Within r2SCAN+U, NiAl₃O₅ (P2/m) is found to have a density of 3.74 g/cm³ and an energy above competing phases of 173 meV/atom.
Within DFT-r2SCAN, Pr2Co12P7 (P-6) is found to have a density of 7.72 g/cm³, an energy above competing phases of 12 meV/atom and a states at Fermi level of 0.39 per eV per atom.
rubidium hexafluorogermanate (P6₃mc) was studied in DFT-r2SCAN, where its density equals 4.06 g/cm³, its energy above competing phases equals -63 meV/atom and its cohesive energy equals 4.19 eV/atom.
TiTa₂O₇ (P2₁/c) was studied in r2SCAN+rVV10, where its density equals 7.64 g/cm³, its energy above competing phases equals 9 meV/atom and its cohesive energy equals 7.35 eV/atom.
Within DFT-r2SCAN, Mg₃Ru₂In₅ (P2₁) is found to have a density of 5.91 g/cm³, an energy above competing phases of 92 meV/atom, a cohesive energy of 3.07 eV/atom and a states at Fermi level of 0.43 per eV per atom.
Within r2SCAN+U, Mg₂NiO₃ (P3̄m1) is found to have a density of 4.65 g/cm³ and an energy above competing phases of 12 meV/atom.
LaMg₃N₃ (P2/c) was studied in DFT-r2SCAN, where its density equals 4.32 g/cm³, its energy above competing phases equals 64 meV/atom and its cohesive energy equals 4.38 eV/atom.
Within DFT-r2SCAN, Mg₅Fe₂O₈ (P3̄m1) is found to have a density of 3.87 g/cm³, an energy above competing phases of 65 meV/atom and a cohesive energy of 5.20 eV/atom.